Formula; System; Method; Remark; Lower bound on log10 of the ratio of uptake rates, Cu(100) to SiO₂, at 150 °C; Lower bound on log10 of the ratio of uptake rates, Cu(100) to SiO₂, at 250 °C; Lower bound on log10 of the ratio of uptake rates, Cu(100) to SiO₂, at 350 °C; Upper limit of log10 of the uptake rate on Cu(100) over that on SiO₂ at 150 °C; Upper limit of log10 of the uptake rate on Cu(100) over that on SiO₂ at 250 °C; Upper limit of log10 of the uptake rate on Cu(100) over that on SiO₂ at 350 °C
bare Cu(100) versus amorphous SiO2 with 4.1 OH per nm²; initial uptake of HfCl4 with no inhibitor, precursor at 10 Pa; transition-state theory on optB88-vdW//r2SCAN+rVV10 (no better than guessing on published processes); "r2SCAN+rVV10 missed its lab check on sticking probabilities; first steps on ideal surfaces, not a film's selectivity; one patch of a glass that a learned potential made; the limits are for a further step that takes 1 s or no time; the slab has a lower form; this approach missed its lab check on selectivity; uptake on Cu(100) may be too high"; -5.9; -7.8; -9.0; 0.0; 0.0; 0.1